MACE-MPA-0 (machine-learned potential) run on TaMnCoAl [F-43m], -0.75% uniaxial strain along [110] finished: energy relative to the unstrained cell = 0.625 meV/atom, uniaxial stress, positive in tension = -2.037 GPa
SevenNet-l3i5 (machine-learned potential) run on MnFe₂Ni₃ intermetallic [No. 10], (001)-plane biaxial strain: -0.75% finished: energy relative to the unstrained cell = 1.644 meV/atom, mean in-plane stress, positive in tension = -3.185 GPa
CHGNet 0.3.0 (machine-learned potential) run on InGa₃N₄ (indium gallium nitride) [No. 8], (100)-plane biaxial strain: -0.5% finished: energy relative to the unstrained cell = 0.470 meV/atom, mean in-plane stress, positive in tension = -1.177 GPa
vdW-DF-C09 run on hexagonal yttrium monoaluminate [No. 194], (112̄0)-plane biaxial strain: +1.5% finished: energy relative to the unstrained cell = 4.477 meV/atom, mean in-plane stress, positive in tension = 4.121 GPa